At the PBEsol on HSE06 geometries level, the complex formed by a B antisite on the N site and Be incorporated on the B sublattice (B(N)–Be(B)) in hexagonal BN (at the measured lattice, charge 0, spin 1/2, about Cs symmetry, nucleus: Be with 3 N at 1.59 to 1.92 Å, part of the defect, 2.15 Å from the atom with the most spin) (remark: the sign means little, as η is near 1) shows a ⁹Be nuclear quadrupolar coupling constant C_Q of -1.82 MHz.